Calculated properties

Formula & Space group & Method & Remark & Electronic part of the thermal conductivity at 300 K derived from the electrical resistivity via the W–F law [W m-1 K-1] & Bulk-to-shear modulus ratio & Longitudinal sound velocity [km/s] & Transverse acoustic velocity [km/s] & v_m [km/s] & Θ_D [K] & Lower limit of lattice thermal conductivity [W m-1 K-1] \\
\hline
cubic Al₇Ti & Fm-3m & r2SCAN meta-GGA & metallic, and in good metals electrons carry most of the heat & 38 & 2.96 & 6.91 & 3.34 & 3.75 & 445 & 1.2 \\
tetragonal ZnAgCa₄ & P4/mmm & r2SCAN meta-GGA & metallic, and in good metals electrons carry most of the heat & 41 & 1.94 & 3.89 & 2.15 & 2.40 & 228 & 0.47 \\
orthorhombic Al₆PdRu₅ & Immm & r2SCAN meta-GGA & metallic, and in good metals electrons carry most of the heat & 59 & 1.83 & 6.77 & 3.81 & 4.24 & 532 & 1.4 \\
tetragonal In₃WTi₄ & P4/mmm & r2SCAN meta-GGA & metallic, and in good metals electrons carry most of the heat & 8.5 & 2.10 & 4.75 & 2.56 & 2.86 & 323 & 0.79 \\
hexagonal ReTiSi & P-62m & r2SCAN meta-GGA & metallic, and in good metals electrons carry most of the heat & 13 & 1.66 & 6.49 & 3.75 & 4.16 & 511 & 1.3 \\
cubic GaMgSc₂ & Fm-3m & r2SCAN meta-GGA & metallic, and in good metals electrons carry most of the heat & 27 & 1.65 & 5.73 & 3.32 & 3.68 & 402 & 0.93 \\
tetragonal AlIn₃Ba & I4mm & r2SCAN meta-GGA & metallic, and in good metals electrons carry most of the heat & 35 & 1.79 & 3.59 & 2.03 & 2.26 & 221 & 0.46 \\
tetragonal W₂Si & I4/mcm & r2SCAN meta-GGA & metallic, and in good metals electrons carry most of the heat & 32 & 2.04 & 5.70 & 3.11 & 3.47 & 424 & 1.1 \\